Calculated properties

LaCuO3 (space group R-3c), Cd substituting for Cu, 25% Cd
functional: AM05
density of states N(E) averaged over approximately EF ± 0.4 eV: 0.285 states/eV per atom

(110) Sn6GaBa2 surface (space group Fm-3m, No. 225), 14.4 Å film
functional: HSEsol
density of states N(E) averaged over approximately EF ± 0.2 eV: 0.333 states/eV per atom

(100) Fr2AsOF5 surface (space group I4mm, No. 107), 9.5 Å film
functional: SCAN
calculated E_gap: 3.86 eV

Hf8C3N2 (space group C2/m), B substituting for C (site 2 of 2), 1 in 6
functional: r2SCAN meta-GGA
substitutional energy: 0.99 eV

GaAlBAs3 (space group Imm2), (100) surface, 3.8 Å film
functional: vdW-DF3-opt2
remark: doubtful: it includes the strain energy of another functional's geometry
surface energy per unit area: 0.70 J/m2

Ti2GeN (space group R-3m), (11-20) surface, 6.0 Å film
functional: r2SCAN+SOC
vacuum work function: 3.70 eV

(110) AgAuSr surface (space group Pnma, No. 62), 7.9 Å film
functional: HISS
calculated E_gap: 0.00 eV

Cu (space group Fm-3m), In substituting for Cu, 1 in 27
functional: PET-MAD-S 1.6 (machine-learned potential)
substitutional energy: 0.45 eV

(100) PtY5S4 surface (space group I4/mmm, No. 139), 3.9 Å film
functional: GGA-PBEsol
density of states N(E) averaged over approximately EF ± 0.2 eV: 1.382 states/eV per atom

Al8Cr4Lu (space group I4/mmm, No. 139), neutral vacant chromium site, 26-atom cell, from the pure elements
functional: r2SCAN meta-GGA
remark: doubtful: the cells may be in different spin or electronic states, so their differences needn't come from the stated change
formation enthalpy: -0.28 eV

Al6Ga2N7P (space group P3m1, No. 156), zinc substituting for gallium (next to 1 N), 25% Zn
functional: HISS
density of states N(E) averaged over approximately EF ± 0.4 eV: 0.031 states/eV per atom

Hg2Ba (space group Imma, No. 74), gallium substituting for mercury, 1 in 16
functional: HSEsol
density of states N(E) averaged over approximately EF ± 0.4 eV: 0.595 states/eV per atom

InPd5 (space group R32, No. 155), silver substituting for palladium (next to 2 In and 10 Pd), 1 in 20
functional: r2SCAN+rVV10
substitutional energy: 0.09 eV

AgYSSe (space group P21, No. 4)
functional: GGA-PBEsol
arithmetic mean of the Voigt and Reuss shear moduli: 30.53 GPa
Young's modulus (Voigt–Reuss–Hill average): 79.08 GPa
Poisson's ratio from the Hill-averaged bulk and shear moduli: 0.295
longitudinal sound speed in the polycrystalline material: 4.272 km s⁻¹
transverse acoustic velocity vT in polycrystalline form: 2.304 km s⁻¹
ΘD (elastic): 272.4 K

Zn5AuCa6 (space group C2/m, No. 12), aluminum substituting for zinc (next to 8 Ca), 1 in 15
functional: vdW-DF-cx
density of states N(E) averaged over approximately EF ± 0.4 eV: 0.596 states/eV per atom

NbMoAg2Al4 (space group Pmm2)
functional: optPBE-vdW
density of states N(E) averaged over approximately EF ± 0.4 eV: 0.671 states/eV per atom

Ca3N2 (space group P-3m1), (11-20) surface, 5.8 Å film
functional: HSEsol
remark: doubtful: it includes the strain energy of another functional's geometry
surface energy per unit area: 1.35 J/m2

InPtMg (space group F-43m, No. 216)
functional: GGA-PBEsol
formation energy: -0.56 eV atom⁻¹

SnK2SeTe (space group P-1, No. 2), neutral antisite tin on the selenium sublattice, 30-atom cell
functional: rev-vdW-DF2
calculated occupied-unoccupied gap: 0.312 eV

(100) IrGe surface (space group Pnma, No. 62), 11.1 Å film
functional: GGA-PBEsol
vacuum work function: 4.86 eV

V9W4 (space group R-3m), neutral V vacancy (6-fold site), 52-atom cell
functional: r2SCAN meta-GGA
density of states N(E) averaged over approximately EF ± 0.4 eV: 0.840 states/eV per atom

Pd3Pt3S11Cl (space group C2/m, No. 12), middle pair
functional: HSE06+D3(BJ)
calculated largest energy gap near the Fermi level: 0.760 eV
calculated occupied-unoccupied gap: 0.000 eV

Ce2O2S (space group P-3m1), (11-20) surface, 3.9 Å film
functional: MS0
electron affinity (EA): 1.69 eV

ordered AgSn0.5Si0.5Te2 (space group Fmm2, No. 42), neutral silver interstitial, 32-atom cell, from the pure elements
functional: DFT-LDA
remark: doubtful: it includes the strain energy of another functional's geometry
formation enthalpy: 0.77 eV